c-C(CC)CHCHC(CH2)CHCH/Ru(0001) was studied in rev-vdW-DF2, where its nearest surface Ru distance from adsorbate C equals 2.01 Å and its longest C-C bond length in the adsorbate equals 1.48 Å.
Within DFT-PBEsol, the tetragonal (P42/nmc) phase of Hf0.5Zr0.5O2 doped with Cd on 9.38% of cation sites, with 4.69% of the O sites vacant for charge compensation (stress-free, Zr15Hf14Cd3O61 SQS supercell, one configuration) (remark: the same calculation in r2SCAN+rVV10 missed its lab check; the tetragonal cell is distorted, and is tetragonal only on average; the cell is held, and may deform if free) is found to have a mean strain-clamped static permittivity, electronic plus ionic of 31.0, a smallest principal static relative permittivity, strain-clamped of 25.6, a middle eigenvalue of the static dielectric tensor at fixed strain of 31.7 and a greatest principal value of the static relative permittivity tensor at zero strain change of 35.6.
gaseous AsOF3 (name: trifluorooxoarsenic) was studied in ωB97X-D3(BJ), where its zero-point vibrational energy equals 0.303 eV, its lowest normal-mode frequency (harmonic) equals 245 cm⁻¹ and its highest harmonic vibrational frequency equals 1085 cm⁻¹.
the reaction 1/2 [RhCl(CO)2]2(g) + 1/3 NH3(g) → Rh(s) + 2 CO(g) + 1/6 N2(g) + HCl(g) was studied in CCSD(T) with measured sublimation enthalpies, where its enthalpy change of the reaction at 298 K equals 1.03 eV.
The band of the Si-O stretch of OH bonded to Si (mixed with the bend of OH bonded to Si; one mode per cell) at the reacting site after the step O-HfCl3* + H2O → O-HfCl2(OH)* + HCl (earlier: HfCl4 binds at O-H and loses Cl as HCl) on α-cristobalite SiO2(101) with a single-silanol density of 4.9 nm⁻² (supercell cross-section 1.6 nm²) was studied in DFT-PBEsol (remark: not checked against measurements; the product may have lower forms; rough, from few k-points), where its absolute IR intensity A per cell (E ∥ surface, both directions summed) equals 40 km/mol.
HfCl4 on AlN(0001) with the top Al atoms 75% OH- and 25% H2O-covered (coverage 1.00 per nm², reacted: split into HfCl3 (on O) and Cl (unbound), 1 Hf-Cl bond opened) was studied in ωB97M-V//r²SCAN+rVV10 (remark: not checked against measurements; the slab has an unscreened polarization field; the surface is metastable, as it has a lower form; other products may be lower), where its energy change on reactive adsorption of the gas-phase molecule (negative if exothermic) equals -2.46 eV.
the P21/c monoclinic phase of HfO2 with La dopants on 12.5% of cation sites and Nb co-dopants on 12.5% (stress-free, Hf24La4Nb4O64 SQS supercell, one configuration) was studied in DFT-PBEsol (remark: not checked against measurements), where its shortest pseudocubic lattice parameter equals 5.157 Å, its median of the three pseudocubic lattice parameters equals 5.246 Å and its max(apc, bpc, cpc) equals 5.316 Å.
the gas-phase ion-pair formation e⁻ + YCl3(CO) → YCl3⁻ + CO⁺ + e⁻ was studied in PBE0-D3(BJ)//ωB97X-D3(BJ) (remark: not checked against measurements), where its 0 K thermochemical threshold energy equals 13.05 eV.
Within RPBE at r²SCAN's lattice, a defect pair of a C-on-O substitution and the H interstitial (C_O–H_i) in monoclinic HfZrO4 (space group Pc) (polar orthorhombic phase, alternating Hf and Zr (001) planes, -3 charge state, 4-fold coordinated O site, C1 symmetry) (remark: the structure may be metastable in r2SCAN) is found to have a H–Zr bond length at the defect of 1.972 Å and a mean C–Zr distance (defect C to 2 Zr neighbours) of 2.101 Å.
the gas-phase dissociative ionization e⁻ + B2(OH)4 → HOBB(OH)2 + OH⁺ + 2 e⁻ (parent molecule: tetrahydroxydiboron) was studied in PBE0-D3(BJ)//ωB97X-D3(BJ) (remark: not checked against measurements), where its 0 K thermochemical threshold energy equals 19.08 eV.
Cl in place of one Ni atom 4.0 Å below the ferromagnetic Ni(111) surface was studied in BEEF-vdW on rescaled rev-vdW-DF2 geometries (remark: the same calculation in rev-vdW-DF2 missed its lab check on pure metals), where its substitution energy with Cl referenced to HCl(g) − ½ H2(g) and Ni to ferromagnetic bulk Ni equals 3.14 eV.
an O vacancy in amorphous In-Ga-Zn oxide (In:Ga:Zn = 5:1:6) (162-atom sample no. 5) was studied in DFT-r2SCAN (remark: a learned potential made the glass; not checked against measurements), where its mean ΔE over all O sites (local relaxation only, reference: most stable form found), charge +2 equals 1.18 eV and its site-to-site standard deviation of the energy across all O sites, charge state +2, local relaxation only equals 0.62 eV.
the gas-phase ion-pair formation e⁻ + Al(nBu)Cl2 → AlCl2⁻ + nBu⁺ (rearranged) + e⁻ was studied in r²SCAN-D4//ωB97X-D3(BJ) (remark: not checked against measurements), where its 0 K thermochemical threshold energy equals 8.14 eV.
An O atom (bonded to 1 In, 1 Ga and 2 Zn; 3.62 Å from the defect) at an O vacancy (charge +2; the missing O was bonded to 1 In, 1 Ga and 1 Zn; nearest metals Zn at 2.3 Å, In at 2.6 Å, Ga at 2.7 Å, Zn at 3.2 Å and In at 3.4 Å) in amorphous InGaZnO4 was studied in DFT-r2SCAN (remark: such values missed their lab check; a learned potential made the glass), where its C_Q(¹⁷O) equals 3.02 MHz and its EFG asymmetry parameter η equals 0.89.
Within transition-state theory on optB88-vdW//r²SCAN+rVV10, H2 adsorbed on θ-TaN(0001), with a full layer of NH in the places of the next N (0.89 nm² cell) (remark: not checked against measurements; its electronic state is in doubt) is found to have a lg(k_des/s⁻¹), molecular desorption, T = 250 °C of 12.9, a lg(k_des/s⁻¹), molecular desorption, T = 350 °C of 12.9 and a lg(k_des/s⁻¹), molecular desorption, T = 450 °C of 12.8.
Within PBE0-D3(BJ)//ωB97X-D3(BJ), the gas-phase dissociation AlCl2(OEt) → AlCl(OEt) + Cl (remark: not checked against measurements) is found to have a bond cleavage energy at 0 K of 4.90 eV.
Within r²SCAN+rVV10, Ca-doped antipolar orthorhombic Pbca Hf0.5Zr0.5O2 with 3.12% Ca on the cation sites and 1.56% charge-compensating O vacancies on the O sites (epitaxially strained to the (001) plane of the polar phase at +3% biaxial strain, in its own lowest-energy orientation, single Zr16Hf15CaO63 SQS) (remark: not checked against measurements) is found to have a shortest pseudocubic lattice parameter of 4.905 Å, a median of the three pseudocubic lattice parameters of 5.196 Å and a max(apc, bpc, cpc) of 5.411 Å.
Within DFT-PBEsol, the band of the Ge-H stretch of GeH bonded to three Ge (5 modes per cell) at the reacting site before the step Ge-H* + Hf(NEtMe)4 → Ge-Hf(NEtMe)3* + HNEtMe on Ge(100)-(2×1), with one H on each dimer atom (1.3 nm² cell) is found to have an intensity-weighted band centre (harmonic) of 1998 cm⁻¹.
Within ωB97M-V//ωB97X-D3(BJ), the gas-phase ion-pair formation e⁻ + AsH2(SiMe3) → AsH2⁻ + SiMe3⁺ + e⁻ (remark: not checked against measurements) is found to have a 0 K thermochemical threshold energy of 7.85 eV.
Within non-spin-polarized r²SCAN+rVV10//rev-vdW-DF2, HCO(ads) → CO(ads) + H(ads) on CoAl(110) (remark: the same calculation in rev-vdW-DF2 missed its lab check; these minima needn't be the lowest) is found to have an intrinsic forward barrier from the minimum immediately before the transition state of 0.781 eV and an intrinsic reverse barrier from the local minimum adjoining the transition state on the product side of 1.647 eV.
Within DD-RSH-CAM, an Al-on-Ge substitution (AlGe) in orthorhombic GeSe is found to have a nearest-neighbour Al–Se distance, charge state +1 of 2.35 Å, an aluminum displacement from the lattice site in the +1 charge state of 0.62 Å, a nearest-neighbour Al–Se distance, charge state 0 of 2.45 Å, an aluminum displacement from the lattice site in the 0 charge state of 0.17 Å, a nearest-neighbour Al–Se distance, charge state -1 of 2.49 Å and an aluminum displacement from the lattice site in the -1 charge state of 0.19 Å.
Within RPBE, the Zr vacancy on CrB-structured ZrSi(010) with Si termination (bulk-terminated, minimum-surface-energy termination) (remark: not checked against measurements) is found to have an effective formation energy for the stoichiometric composition of the bulk at 300 °C, relative to that bulk of 2.12 eV.
An As atom (bonded to 4 Mo of the surface) of reacted AsH3 (split into As (on Mo) and 3 × H (on Mo)) on clean (110) surface of molybdenum (surface concentration Γ = 0.89 nm⁻²) was studied in r²SCAN on r²SCAN+rVV10 geometries (remark: other products may be lower), where its Bader atomic charge q(As) in the electronic ground state equals -0.62 e, its Bader charge of As with the core hole (hole charge included) equals -0.74 e and its number of electrons gained by the adsorbate on core-hole formation from Bader analysis, which overestimates the charge transfer equals 1.12.
A defect pair of a C-on-N substitution and an O-on-N substitution (CN–ON) in beta-Si3N4 (net charge 0, two N sites with N–Si bond lengths of 1.73–1.74 Å (×3) and 1.73 Å (×3) respectively) was studied in DFT-r2SCAN, where its Bader atomic charge at a single Si site (distance to defect centre: 1.1 Å) equals 3.00 e, its Bader atomic charge at a single Si site (distance to defect centre: 2.0 Å) equals 3.09 e, its 2-atom average of the N net atomic charge (Bader) at 2.5 Å from the defect center equals -2.32 e, its 2-atom average of the Si net atomic charge (Bader) at 2.7 Å from the defect center equals 3.02 e, its Bader atomic charge at a single Si site (distance to defect centre: 3.1 Å) equals 3.10 e and its Bader atomic charge at a single N site (distance to defect centre: 3.2 Å) equals -2.31 e.